Simulation summary

[GGA-PBE] orthorhombic Pt3Zn3AlIn in Amm2: ΔEf = -0.44 eV atom⁻¹
[GGA-PBEsol] rhombohedral ordered SnSe0.75Te0.25 in R-3m: ΔEf = -0.40 eV atom⁻¹
[r²SCAN] monoclinic Zr5VN6 in C2/m (remark: doubtful: it includes the strain energy of another functional's geometry): ΔEf = -1.86 eV atom⁻¹
[MS2] trigonal Zn3SeTe2 in P-3m1 (remark: doubtful: it includes the strain energy of another functional's geometry): ΔEf = -0.19 eV atom⁻¹
[GGA-PBE] FeCo2Ni in P4/mmm: ΔEf = -0.03 eV atom⁻¹
[GGA-PBE] AuAlTe2 in I4/mcm: ΔEf = 0.04 eV atom⁻¹
[SevenNet-0 (machine-learned potential)] hexagonal LuInO3 in P6_3/mmc: ΔEf = -2.61 eV atom⁻¹
[GGA-PBE] cubic Ga4P in P-43m (remark: doubtful: it includes the strain energy of another functional's geometry): ΔEf = 0.14 eV atom⁻¹
[GGA-PBEsol] cubic K2WAgF6 in Fm-3m: ΔEf = -1.92 eV atom⁻¹
[GGA-PBEsol] TaV7N8 in Fmm2: ΔEf = -1.38 eV atom⁻¹
[r²SCAN+rVV10] rhombohedral Pb4C3Ge in R3m: ΔEf = 1.20 eV atom⁻¹
[LDA] trigonal Pb2CGe in P3m1 (remark: doubtful: it includes the strain energy of another functional's geometry): ΔEf = 1.09 eV atom⁻¹
[PET-OMat-S (machine-learned potential)] tetragonal RbLi2CaSe4 in I4mm: ΔEf = -1.16 eV atom⁻¹
[GGA-PBEsol] CaCu5 in P6/mmm: ΔEf = -0.10 eV atom⁻¹
[r²SCAN] GeSi3O8 in C2/m: ΔEf = -2.60 eV atom⁻¹
[PET-OMat-S (machine-learned potential)] orthorhombic YReOs2Si2 in Cmmm: ΔEf = -0.38 eV atom⁻¹
[GGA-PBE] cubic NiGe in Pm-3m: ΔEf = -0.07 eV atom⁻¹
[SevenNet-0+D3(BJ) (machine-learned potential)] monoclinic BaSi2O5 in C2/m: ΔEf = -2.79 eV atom⁻¹ [observed: BaSi2O5 (Pnma): formation enthalpy = -585.5 kcal/mol (298 K)]
[SevenNet-0 (machine-learned potential)] hexagonal In2VCS in P-6m2: ΔEf = 0.27 eV atom⁻¹
[r²SCAN+D3(BJ)] InAu3Se2 in Pmma (remark: doubtful: it includes the strain energy of another functional's geometry): ΔEf = 0.04 eV atom⁻¹
[r²SCAN] cubic LaSnAlTiO6 in F-43m: ΔEf = -3.03 eV atom⁻¹
[GGA-PBEsol] tetragonal Ge3SSeTe in I4mm: ΔEf = -0.16 eV atom⁻¹
[AM05] Ca2ZrTiO6 in Fm-3m (remark: doubtful: it includes the strain energy of another functional's geometry): ΔEf = -3.22 eV atom⁻¹
[GGA-PBE] PbHg2ZnTe4 in Amm2 (remark: doubtful: it includes the strain energy of another functional's geometry): ΔEf = -0.19 eV atom⁻¹
[GGA-PBEsol] Ti3Hf5C4 in P3m1 (remark: doubtful: it includes the strain energy of another functional's geometry): ΔEf = -0.63 eV atom⁻¹
[MACE-MPA-0+D3(BJ) (machine-learned potential)] orthorhombic CsNbO3 in Amm2: ΔEf = -2.48 eV atom⁻¹
[LDA] hexagonal AuNi4In3 in P-6m2 (remark: doubtful: it includes the strain energy of another functional's geometry): ΔEf = 0.35 eV atom⁻¹
[LDA] rhombohedral Li8PbO6 in R-3 (remark: doubtful: it includes the strain energy of another functional's geometry): ΔEf = -1.96 eV atom⁻¹
[r²SCAN] Ag2BaSnS4 in C2/m: ΔEf = -0.75 eV atom⁻¹
[GGA-PBE] hexagonal KSnAs in P6_3mc (remark: doubtful: it includes the strain energy of another functional's geometry): ΔEf = -0.40 eV atom⁻¹
[GGA-PBE] monoclinic NaCu3Ru2S6 in C2/m: ΔEf = -0.28 eV atom⁻¹
[GGA-PBEsol] hexagonal ordered Ge0.75Si0.25 in P-6m2: ΔEf = 0.02 eV atom⁻¹